First-principles data

Cu2Cr3HfS8 [Pmna], at 600 K by DFT (r2SCAN) -> median free path (heat carriers) 120 nm, median speed (heat carriers) 2.6 km/s, median lifetime (heat carriers) 34 ps
CoMg3O4 [Cmmm], at T = 300 K by r2SCAN+U -> median free path (heat carriers) 83 nm, median speed (heat carriers) 5.1 km/s, median lifetime (heat carriers) 13 ps
Sr2FeScO5 [Cmc21], at 300 K by r2SCAN+U -> median free path (heat carriers) 21 nm, median speed (heat carriers) 2.9 km/s, median lifetime (heat carriers) 6.9 ps
S3Tl2Zr [P21/m], at T = 300 K by r2SCAN+rVV10 -> median free path (heat carriers) 6.0 nm, median speed (heat carriers) 1.5 km/s, median lifetime (heat carriers) 9.0 ps
BeTe4Zn3 [P-43m], at T = 600 K by r2SCAN+rVV10 -> median free path (heat carriers) 130 nm, median speed (heat carriers) 2.1 km/s, median lifetime (heat carriers) 62 ps
Co3Cr4LaO12 [Im-3], at T = 600 K by r2SCAN+U -> median free path (heat carriers) 35 nm, median speed (heat carriers) 4.0 km/s, median lifetime (heat carriers) 6.7 ps
Cu6S8TaV [P-4m2], at T = 600 K by DFT (r2SCAN) -> median free path (heat carriers) 41 nm, median speed (heat carriers) 2.1 km/s, median lifetime (heat carriers) 14 ps
LiH [Fm-3m], at 300 K by DFT (r2SCAN) -> median free path (heat carriers) 23 nm, median speed (heat carriers) 6.5 km/s, median lifetime (heat carriers) 3.7 ps
Ba2O10Ru3 [C2/m], at T = 600 K by DFT (r2SCAN) -> median free path (heat carriers) 4.0 nm, median speed (heat carriers) 2.3 km/s, median lifetime (heat carriers) 1.8 ps
Al2N4Sr3 [Pnna], at T = 300 K by DFT (r2SCAN) -> median free path (heat carriers) 9.9 nm, median speed (heat carriers) 3.0 km/s, median lifetime (heat carriers) 4.7 ps
GeSeTe [C2/m], at T = 300 K by r2SCAN+rVV10 -> median free path (heat carriers) 11 nm, median speed (heat carriers) 2.0 km/s, median lifetime (heat carriers) 3.8 ps
AgLaOSe [P4/nmm], at T = 300 K by DFT (r2SCAN) -> median free path (heat carriers) 3.2 nm, median speed (heat carriers) 2.2 km/s, median lifetime (heat carriers) 1.1 ps
SrCaPb [Pnma], at 600 K by DFT (r2SCAN) -> median free path (heat carriers) 11 nm, median speed (heat carriers) 1.7 km/s, median lifetime (heat carriers) 6.5 ps
H2O2Zn [P212121], at T = 300 K by DFT (r2SCAN) -> median free path (heat carriers) 60 nm, median speed (heat carriers) 2.2 km/s, median lifetime (heat carriers) 23 ps
CrB-type ScSi, at T = 300 K by DFT (r2SCAN) -> median free path (heat carriers) 53 nm, median speed (heat carriers) 4.1 km/s, median lifetime (heat carriers) 12 ps
BiO4Ru [Pc], at T = 600 K by DFT (r2SCAN) -> median free path (heat carriers) 2.5 nm, median speed (heat carriers) 2.1 km/s, median lifetime (heat carriers) 1.6 ps